We ran LAK on Ta4Ru2N3 (C2/m) (+1.5% biaxial strain in the (001) plane) and found that its density of states within about 0.2 eV of the Fermi level is 0.513 states/eV per atom.
We ran PBEsol on nickel germanide (NiGe) (P2$_{1}$3) and found that its density of states within about 0.2 eV of the Fermi level is 0.443 states/eV per atom.
When ordered CoNiSi$_{0.5}$Ge$_{1.5}$ (Pm) (+0.8% biaxial strain in the (001) plane) is calculated with LDA, the density of states within about 0.2 eV of the Fermi level is 0.363 states/eV per atom, the energy relative to the unstrained cell is 1.464 meV/atom and the mean in-plane stress, positive in tension is 2.330 GPa.
We ran vdW-DF-cx on the Ag-Ga compound AgGa (Pm$\bar{3}$m) (on the lattice of IrGa) and found that its density of states within about 0.2 eV of the Fermi level is 0.321 states/eV per atom and its mean Fermi velocity is 10.66 10⁵ m/s.